Computed values

At the vdW-DF-cx level, In4CuAg(100) surface (I422, #97) (13.7 Å film) shows a density of states within about 0.2 eV of the Fermi energy of 0.446 states/eV per atom.
At the SevenNet-l3i5 (machine-learned potential) level, tetragonal diplatinum silicide(101) surface (9.8 Å film) (remark: doubtful) shows a surface formation energy of 1.07 J m⁻².